With harmonic transition-state theory on rev-vdW-DF2, we obtain for the reaction Ru(cymene)(chd)* → Ru(cymene)* + chd* on Ru(0001) precovered with 7.5 O per nm² (1.59 nm² cell, chd: 1,3-cyclohexadiene, cymene: p-cymene) (remark: this method missed its lab check on clean surfaces' barriers; includes a transfer of charge that depends on the cell, and is probably overstated; the path may rise further; only an estimate, as no saddle converged; may be too fast, as any rise to the separated fragments isn't counted) a log10 k_fwd (s⁻¹) at 200 °C of 2.4, a log10 k_fwd (s⁻¹) at 300 °C of 4.1 and a log10 k_fwd (s⁻¹) at 400 °C of 5.4.
With harmonic transition-state theory on RPBE//rev-vdW-DF2, we obtain for I–H bond scission in adsorbed HI on Mo(321) with an I precoverage of 6.3 × 10^14 cm⁻² (1.11 nm² cell) (remark: an adsorbed state may be short-lived; the reactant is unbound in this method, so this means little) a log10 k_fwd (s⁻¹) at 200 °C of 12.2, a log10 k_fwd (s⁻¹) at 300 °C of 12.3 and a log10 k_fwd (s⁻¹) at 400 °C of 12.4.